DFT results

* alpha-Al2O3, carbon-nitrogen pair (C_O–N_O), charge-state-specific ground-state geometry: DD-r2SCAN (remark: the spin is unsure; not checked against measurements) (+/0) level relative to the valence band maximum 4.61 eV, ∂(ε(+1/0) − E_VBM)/∂P -3 meV/GPa, d[EC − ε(+1/0)]/dP 53 meV/GPa
* monoclinic HfO2 (P21/c), W on Hf's site next to a vacancy of Hf, net spin 1 μB at charge -1 and 0 μB at charge -2: HISS (remark: one charge is never the lowest (negative U); this method missed its lab check) (-/2-) level relative to the valence band maximum 2.12 eV, (-/2-) level's depth below the conduction band minimum 4.45 eV
* GaN, calcium-vacancy pair (Ca_Ga–V_Ga), net spin moment: 1 μB for charge -1, 2 μB for charge -2, metastable defect configuration for charge -1: HISS (remark: may be a broken-symmetry spin state; one charge is never the lowest (negative U); the pair isn't bound at some charges; this method missed its lab check) (-/2-) level relative to the valence band maximum 2.09 eV, (-/2-) level's depth below the conduction band minimum 1.97 eV
* Ge, arsenic-carbon pair (As_Ge–C_Ge), spin-polarized, total moment 0 μB at charge state +1 and 1 μB at charge state 0: r²SCAN (remark: the pair isn't bound at some charges; this method missed its lab check) (+/0) level relative to the valence band maximum 0.14 eV, donor ionization energy (+/0) 0.31 eV
* HfSiO4 (I4_1/amd), manganese atom occupying a hafnium lattice site, spin-polarized, total moment 3 μB at charge state 0 and 4 μB at charge state -1: DD-r2SCAN acceptor ionization energy (0/-) 1.67 eV, (0/-) level's depth below the conduction band minimum 6.91 eV